Simulation summary

DFT (r2SCAN) gives the hafnium fluoride Hf₃F₁₁ in P1 a density of 6.87 g/cm³ and a cohesive energy of 5.98 eV/atom. DFT (r2SCAN) gives the Sr-In compound SrIn₆ in R3̄m a formation energy of -0.28 eV/atom. r2SCAN+rVV10 gives Ta₂O₃(SeO₄)₂ in R3̄m a calculated band gap of 3.39 eV. hybrid DFT (HSE06) gives the lead uranium oxide PbUO₄ in R3̄m a calculated least direct gap of 3.30 eV.